Calculated properties

Bi2Fe2Cs (space group I4/mmm) / r²SCAN / lowest q = 0 optical phonon frequency ν_opt (minus sign if imaginary): 49.85 cm^-1
Ag3Co6Ru (space group P3m1) / HSE / net magnetization: 1.4 μ_B/atom
PbMg4P2Sb2 (space group P4/mmm), on the lattice of Mg4PbP2As2 / r²SCAN (remark: doubtful: the average over energy may be far from the value at the Fermi level itself, and can even change the other way) / D(E) averaged from about 0.2 eV below to about 0.2 eV above EF: 0.525 states/eV per atom
Hg3MgSSe3 (space group P3m1) / SG4 / lowest q = 0 optical phonon frequency ν_opt (minus sign if imaginary): 16.81 cm^-1
Zn4Pb2SSe5 (space group Cm) / PET-MAD-S 1.6 (machine-learned potential) / E_f: -0.7 eV atom⁻¹
xenon dichloride (space group I4/mmm) / SG4 / orientationally averaged electronic relative permittivity εr,∞: 2.077 / directionally averaged long-wavelength refractive index: 1.441 / Δn (ne − no): 0.249
InAu3Sb2 (space group Cmcm), +2% uniaxial strain along [100] / GGA-PBEsol / reflectivity at 589 nm: 77.39 % / refractive index n (λ = 589 nm): 1.792 / k at 589 nm: 4.890 / k at 193 nm: 1.837
HfCu2Cs2Te4 (space group C222) / B1WC / photon energy at which the absorption coefficient reaches 10 μm⁻¹: 2.831 eV / reflectivity at 589 nm: 21.93 % / refractive index n (λ = 589 nm): 2.761 / k at 589 nm: 0.002 / refractive index n (λ = 193 nm): 1.962 / k at 193 nm: 1.455
Sn12Cr (space group Im-3) / SevenNet-l3i5 (machine-learned potential) / longitudinal acoustic velocity (polycrystalline average): 2.473 km/s / polycrystalline shear wave velocity: 0.726 km/s / Debye characteristic temperature from elastic data: 82.44 K
AuAgLa2O4 (space group P-1), +1% uniaxial strain along [010] / HSE / calculated direct gap Eg,dir: 3.032 eV / energy relative to the unstrained structure: 0.405 meV per atom / axial stress under uniaxial loading (tensile positive): 0.801 GPa
GaInNSb (space group P3m1) / DFT-LDA / bulk modulus: 78 GPa
Ag3Au2 (space group Immm) / SCAN+rVV10 (remark: doubtful: it includes the strain energy of another functional's geometry) / E_f: -0.1 eV atom⁻¹
V2Si (space group I4/mcm), on the lattice of Ta2Si / PBEsol+DMFT / largest paramagnetic-state d-shell local moment at long times: 0.547 μ_B / largest instantaneous d-shell magnetic moment: 2.089 μ_B / quasi-particle mass in units of the bare band mass: 1.580
Al3Ni2Co3Ti2 (space group P4mm), +4.5% uniaxial strain along [100] / PBEsol+DMFT / largest paramagnetic-state d-shell local moment at long times: 0.403 μ_B / largest instantaneous d-shell magnetic moment: 1.624 μ_B / quasi-particle mass in units of the bare band mass: 1.437
HfTi2Se6 (space group C2/m) / r²SCAN / mean first-shell distance ⟨R⟩ for the Se site: 2.561 Å
ordered Ta0.75Nb0.25Ru (space group I4/mmm) / GGA-PBEsol / D(E) averaged from about 0.2 eV below to about 0.2 eV above EF: 0.805 states/eV per atom
H4CuO2F2 (space group C2/m) / HSE12s (remark: doubtful: the result may have an error that comes from the set-up or the analysis) / median of the optical transition energies: 20.34 eV
Ni5Fe (space group Cmmm), on the lattice of FePd5 / GGA-PBEsol / D(E) averaged from about 0.2 eV below to about 0.2 eV above EF: 1.275 states/eV per atom / spin polarization near EF: -68.94 % / largest local magnetic moment (spin contribution): 3.101 μ_B / magnetocrystalline anisotropy energy (positive for an easy axis): -0.011 meV per atom / MCA energy density (+ easy axis, − easy plane): -0.120 MJ/m³ / orbital part of the moment on the most strongly magnetic element: 0.073 μ_B
Zn6MgS6Se (space group R3m), +1% biaxial strain in the (0001) plane / r²SCAN / lattice strain Δd/d0 of the (0001) planes: -0.616 %
B4P3Bi (space group Amm2) / GGA-PBEsol (remark: without LO-TO splitting) / top zone-centre optical mode: 797 cm^-1
rock-salt YN (space group Fm-3m), +1.12% shear strain between [001] and [110] / r²SCAN / calculated energy gap: 0.6 eV; vs observed: unstrained YN (Fm-3m): band gap = 1.5 eV
BC2V6 (space group R-3), +0.5% biaxial strain in the (0001) plane / PBEsol+DMFT / largest paramagnetic-state d-shell local moment at long times: 0.147 μ_B / largest instantaneous d-shell magnetic moment: 1.777 μ_B / quasi-particle mass in units of the bare band mass: 1.189
Al4N2PAs (space group Cm) / MS-B86bl / D(E) averaged from about 0.2 eV below to about 0.2 eV above EF: 0.065 states/eV per atom
ScAl4N5 (space group Immm) / GGA-PBEsol / CBM effective mass: 0.49 m_0
CaCsSbCl6 (space group P312), -0.5% biaxial strain in the (0001) plane / MACE-MPA-0 (machine-learned potential) / cell volume per atom: 39 Å^3/atom
ScSbSe3, two-dimensional (2D) nanosheet / LAK / CBM effective mass: 0.44 m_0
InAuGeSe4 (space group I-4) / GAM (remark: doubtful) / hole effective mass mh* harmonically averaged over directions: 0.354 m_0
Zn2OCl2 (space group Fddd), +0.5% uniaxial strain along [001] / LAK / calculated energy gap: 3.2 eV
C6H2B2Br2Se4 (space group P-1), on the lattice of C6H2B2Cl2Se4 / rVV10 / calculated direct gap Eg,dir: 2.725 eV
Zn2Rh4HfSi (space group P4/mmm) / WC / D(E) averaged from about 0.2 eV below to about 0.2 eV above EF: 0.220 states/eV per atom
WTi8 (space group I4/mmm) / vdW-DF3-opt1 / calculated energy gap: 0.0 eV
ZnHgBe2TeSe3 (space group Cm), +1.6% biaxial strain in the (001) plane / GGA-PBEsol / hole effective mass mh* harmonically averaged over directions: 0.241 m_0 / energy relative to the unstrained structure: 3.702 meV per atom / average in-plane stress (σxx + σyy)/2 (tensile > 0): 1.666 GPa